Computed values

Sc5Pd4Ge6 (#12), neutral Pd-site vacancy, 30 atoms per supercell, pure elements as reference
functional: DFT (PBEsol)
formation energy: 2.14 eV

ordered Cd0.5Hg0.5O (11-20) (#166), film thickness 7.0 Å
functional: SOGGA
ionization potential: 5.43 eV

FeB2O4 (#15), neutral B-on-Fe antisite defect, 28 atoms per supercell, pure elements as reference
functional: r2SCAN+rVV10
remark: not the ground state; doubtful: it includes the strain energy of another functional's geometry
formation energy: 2.96 eV

BaMgPt2Al (100) (#119), film thickness 4.3 Å
functional: MVS
theoretical band gap: 0.00 eV

TaNbMo5P7 (P3m1), Cl substituting for P (site 2 of 7), 1 in 21
functional: r2SCAN meta-GGA
lattice constant a: 3.260 Å
lattice constant c: 22.60 Å
mean distance from the doped site to its 6 nearest neighbours: 2.551 Å
change in volume per atom: 0.254 %

ZrTe (#129), 2D form, 1 ML
functional: rVV10
formation energy: -0.67 eV/atom

alpha-FeSi2, Fe-site Sc, dopant: Sc, 12.5%
functional: r2SCAN meta-GGA
remark: doubtful
density of states within about 0.4 eV of the Fermi level: 0.314 states/eV per atom
spin polarisation near the Fermi level: 17.31 %
net spin moment of the cell: 4.24 μB
largest spin moment on one atom: 1.108 μB

ordered Si0.5Ge0.5S2 (#88)
functional: DFT-LDA
hole mass (harmonic mean over directions): 0.916 m_e

Cs4Cu3NiAs4 (#1)
functional: r2SCAN meta-GGA
magnetic moment: 0.13 μB/atom

NbMo5Pt2 (#115), Pt-site Pd, sublattice concentration 1/8
functional: rev-vdW-DF2
remark: doubtful: it includes the strain energy of another functional's geometry
substitution energy: 0.82 eV

Ca3Ni2Sn4 (#12), Sn-site Ga (9-fold site), sublattice concentration 1/16
functional: r2SCAN meta-GGA
density of states within about 0.4 eV of the Fermi level: 0.487 states/eV per atom

NbCoGe (001) (#62), film thickness 10.6 Å
functional: HSE03
density of states within about 0.2 eV of the Fermi level: 0.489 states/eV per atom

TaNb4Si3 (100) (#140), film thickness 10.0 Å
functional: r2SCAN meta-GGA
theoretical band gap: 0.00 eV

ordered In0.625Al0.375P0.125Sb0.875 (#6), neutral Sb-site vacancy (site 2 of 7), 32 atoms per supercell, pure elements as reference
functional: r2SCAN+SOC
remark: doubtful: it includes the strain energy of another functional's geometry
formation energy: 2.76 eV

4H-SiC (#186), Si-site Be (site 1 of 2), sublattice concentration 1/36
functional: r2SCAN meta-GGA
remark: doubtful
substitution energy: 3.85 eV

ordered Si0.5Ge0.5C (#115)
functional: r2SCAN meta-GGA
volume: 11.1 Å³/atom

Ca2SnO4 (#55), Sn-site Nb, sublattice concentration 1/4
functional: MVS
net spin moment of the cell: 0.997 μB
largest spin moment on one atom: 0.723 μB

In2Ga3P3S3 (#6), neutral P-site vacancy (next to 4 Ga), 33 atoms per supercell, pure elements as reference
functional: DFT (PBEsol)
formation energy: 3.30 eV

PtGaGe (#216), neutral Ge-on-Pt antisite defect, 24 atoms per supercell, pure elements as reference
functional: r2SCAN meta-GGA
remark: doubtful
formation energy: 2.29 eV

Zr8CN2 (C2/m), (001) surface, 4.9 Å film
functional: HSE06 hybrid DFT
density of states within about 0.2 eV of the Fermi level: 0.729 states/eV per atom

Mo4Fe3 (#65), neutral Mo-site vacancy (14-fold site), 42-atom simulation cell, Fe-rich chemical potentials
functional: PET-OMat-S (machine-learned potential)
formation energy: 2.01 eV

Hf3TiBr10I2 (Cm)
functional: rVV10
remark: doubtful
energy of mixing from Ti2Br5I and Hf2Br5I in the Amm2 structure: -24.20 meV/atom

In5AlN5As (P3m1), Si substituting for Al, 1 in 4
functional: HSE06 hybrid DFT
remark: doubtful: it includes the strain energy of another functional's geometry
substitution energy: 0.77 eV

TaNb4 (I4/m), (001) surface, 8.2 Å film
functional: r2SCAN meta-GGA
mean distance to the nearest neighbour: 2.742 Å
distance between the film's outermost nuclei: 6.222 Å
shortest distance between two atoms: 2.703 Å